polar Pca2₁ phase of Hf₀.₅Zr₀.₅O₂ with 12.5 cat.% Tb and compensating vacancies on 3.12% of O sites, unstressed, one Hf₁₄Zr₁₄Tb₄O₆₂ special quasi-random structure, single-domain, long axis labelled 1, positive 3 along the polarization relative to the fluorite parent phase by HSE06 hybrid DFT (remark: not checked against measurements; functionals disagree widely) -> d33 piezoelectric coefficient -0.5 pm/V, effective piezoelectric coefficient d33,f of a clamped film along c -1.20 pm/V
cubic Au in Fm3̄m, As replacing Au at the coherent twin interface with (111) twin plane, referenced to the corresponding site in the bulk crystal by r²SCAN (VASP) (remark: not checked against measurements) -> E_seg (hexagonal stacking, 0.0 Å from the fault midplane) -0.033 eV, site energy at 2.4 Å from the fault center (cubic stacking) -0.029 eV, site energy at 4.8 Å from the fault center (cubic stacking) -0.003 eV
F⁻-induced Ge–Si bond scission in the SiGe model cluster Ge(SiH₃)(OH)₂-SiH₃ in water, 1 further explicit water, etchant at 1 mol/L, an alternative to the lowest path found, associative path by ωB97M-V/C-PCM//B3LYP-D4 (remark: this method missed its lab check; with so few waters the separated reactants lie too high, so the etchant seems too reactive; ωB97M-V's barriers for Ge and SiGe are far above those from measured etch rates) -> largest free energy barrier at 25 °C measured from the reactants or any preceding minimum 101.7 kJ/mol
(1̄11)-oriented monoclinic HfO₂ after surface hydroxylation (2.3 × 10¹⁴ terminal and 2.3 × 10¹⁴ bridging OH groups/cm²), surface O atom (bonded to 3 Hf, and to Si of the adsorbate; 1.2 Å below the adsorbate-free surface's top heavy atom) beside intact adsorbed SiF4, adsorbed at a surface density of 0.76 × 10¹⁴ per cm² by r²SCAN on r²SCAN+rVV10 geometries -> ground-state partial charge on O from Bader analysis -1.46 e, net Bader charge of the core-ionized oxygen atom, core-hole charge included -0.87 e
an isolated pair of neutral Ge and Mo atoms, lowest electronic state found by scalar-relativistic r²SCAN -> energy of the next electron configuration found above the lowest at 1.3 Å separation 0.01 eV, energy of the next electron configuration found above the lowest at 1.4 Å separation 0.82 eV, energy of the next electron configuration found above the lowest at 1.8 Å separation 0.21 eV, energy of the next electron configuration found above the lowest at 2 Å separation 0.27 eV, energy of the next electron configuration found above the lowest at 2.2 Å separation 0.12 eV
the aqueous cleavage of the Si-As bond of Si(OH)3-AsH2 (a cluster model of arsenic-doped silicon) by water, 3 further explicit waters, in pure water, associative path by B3LYP-D4/C-PCM (remark: this method missed its lab check) -> rise in G at 25 °C evaluated between the same two points as the ωB97M-V barrier 86.8 kJ/mol
Cl–Si(100)(2×1) with one Si–Cl bond per dimer atom, F atom (in C2HF3O2; bonded to C; one of 3 alike) of reacted CF3COOH (inserted into a surface Si-Si bond), adsorbed at a surface density of 0.85 × 10¹⁴ per cm² by PBEsol ΔSCF on r²SCAN+rVV10 geometries (remark: not checked against measurements; other products may be lower) -> F 1s CLS vs. C-bonded F in gas-phase CF₃COOH -1.47 eV
gaseous ReO2F3, name: trifluorodioxorhenium by ωB97M-V//ωB97X-D3(BJ) (remark: not checked against measurements) -> vertical ionization energy 13.54 eV, adiabatic IE 12.81 eV, vertical EA 2.71 eV, adiabatic electron affinity E_ea 3.21 eV, E(neutral) − E(anion) at the anion's equilibrium geometry 3.87 eV
gas-phase dissociative ionization e⁻ + ZnEtPh → ZnPh + C2H5⁺ + 2 e⁻ by B2GP-PLYP-D3(BJ)//ωB97X-D3(BJ) (remark: not checked against measurements) -> 0 K thermochemical threshold energy 10.90 eV
additional H atom in a-Ta₂N, mean of the per-cell values by r²SCAN on a learned potential's geometries (remark: a learned potential made the glass; too high, as those sites weren't relaxed in DFT) -> median energy of its other sites above the most stable 0.72 eV
the gas-phase reaction NiBr2 + SiH4 → NiHBr + SiH3Br by CCSD(T)//PBE0-D3(BJ) (remark: not checked against measurements; the program warned about an electronic state) -> ΔrH(298 K) 64.1 kJ/mol
amorphous InGaZnO₄ with a low mass density of 4.75 g cm⁻³, O atom (bonded to 2 Ga and 1 Zn at 1.78 to 1.98 Å), pristine, quenched model 7 by LAK on r²SCAN geometries (remark: such values missed their lab check; a learned potential made the glass; the sign means little, as η is near 1) -> ¹⁷O quadrupolar coupling constant C_Q -4.27 MHz
clean Ru(0001) surface, reaction NH3 → NH2* + H*, in-plane cell area 1.01 nm², pressure of the gas 10 Pa by transition-state theory on rev-vdW-DF2//r²SCAN+rVV10 (remark: this method missed its lab check on sticking probabilities) -> Arrhenius activation energy E_a with the adsorbed state as initial state, T = 250 °C 1.03 eV, common logarithm of the forward reaction rate coefficient (per second, from the adsorbed state) at 250 °C 2.3, log10 of the reverse rate constant in s⁻¹ at 250 °C 0.5, lg of the reactive collision probability at the surface at 250 °C -3.1
non-crystalline In–Ga–Zn oxide with [In]:[Ga]:[Zn] = 2:1:1, O atom (bonded to 4 In at 2.13 to 2.29 Å), pristine, quenched model 3 by LAK on r²SCAN geometries (remark: such values missed their lab check; a learned potential made the glass) -> ¹⁷O quadrupolar coupling constant C_Q -1.93 MHz
the reaction CH3CN* + O* → CH2CN* + OH* on Ni(111) by r²SCAN+rVV10//rev-vdW-DF2 (remark: not checked against measurements) -> reaction energy for separately adsorbed reactants and products 0.37 eV
orthorhombic NiTa₂Se₅, r2SCAN-optimized geometry with lattice parameters a < b < c by HSE06 hybrid DFT (remark: without dispersion, so weakly bound layers or chains may lie too far apart; its Fermi surface is small, so slight doping could change this greatly) -> ballistic conductance per unit area across the (111) plane 0.0696 ×10¹⁵ S/m²